Calculated properties

Formula, Symmetry, Theory, Result
GeV3O9, Cc, r²SCAN+U, T_Curie 10 K; T_ord (mean field) 15 K; TCW 15 K; spin-wave bandwidth 14 meV; magnon stiffness 38 meV Å²; A_exch 0.08 pJ/m
V2CrRh, P4/mmm, r2SCAN, T_Curie 1100 K; T_ord (mean field) 1720 K; TCW -2730 K; spin-wave bandwidth 806 meV